Calculated properties

crystal	case	functional	remark	ΔE‡ for 10 Å migration from the lowest-energy site [eV]
interstitial Co atom in low-density a-SiO2	charge 0, mean over cells	DFT (r2SCAN)	not checked against measurements; the glass is a bond-switching model; an electronic state is unsure	1.20
extra Ag atom in amorphous SiO2 with one OH group per six Si	charge +1, mean over cells	DFT (r2SCAN)	not checked against measurements; the glass is a bond-switching model	0.65
interstitially incorporated Ga in amorphous Ta3N5	charge +3, mean over cells	DD-PBE0 on r2SCAN geometries	not checked against measurements; a learned potential made the glass; a lower path may be missing	3.36
interstitially incorporated Mo in amorphous Hf2Si2O5N2	charge +2, mean over cells	DFT (r2SCAN)	not checked against measurements; a learned potential made the glass	3.43